DFT results

antipolar orthorhombic (Pbca) ZrO2 with Sc on 6.25% of the cation sites and W on 3.12% of the cation sites, stress-free, one quasi-random Zr29Sc2WO64 cell by DFT-LDA (remark: not checked against measurements) => minimum pseudocubic lattice parameter 4.975 Å, median of the three pseudocubic lattice parameters 5.022 Å, longest pseudocubic lattice parameter 5.199 Å
interstitial H in amorphous In-Sn-Zn oxide (In:Sn:Zn = 1:1:1), charge +1, as a hydroxyl whose O is bonded to Sn at 2.10 Å, Zn at 2.12 Å, Zn at 2.22 Å, with the next O 1.75 Å from H by r2SCAN meta-GGA (remark: a learned potential made the glass; this method's wavenumbers just missed their lab check) => harmonic O–H stretch wavenumber 3177 cm-1, d_O-H 0.994 Å, Bader charge of the hydrogen atom 0.62 e
Si(100)-(2×1) with every dimer capped by one OH and one H, the OH groups aligned on one side of the row, surface O atom (bonded to H and Si, and to Nb of the adsorbate; donating an H bond to O; 0.1 Å below the adsorbate-free surface's top heavy atom) beside intact adsorbed NbCl5, coverage 0.85 per nm² by r2SCAN ΔSCF on r2SCAN+rVV10 geometries (remark: its lab check passed, but had no case like this; the surface is metastable, as it has a lower form) => binding energy E_b of the oxygen 1s level with respect to the vacuum level of the surface without adsorbates (calibrated to one measured line) 537.11 eV
Pd_6/1T-PtSe2 (monolayer), unreacted with the surface by HSE06+D3(BJ)//r2SCAN+rVV10 (remark: the same calculation in r2SCAN+rVV10 missed its lab check; rests on an intact structure that is metastable against reacting with the surface) => energy of the non-flat (heaped or upright) geometry referenced to the flat-lying geometry 0.56 eV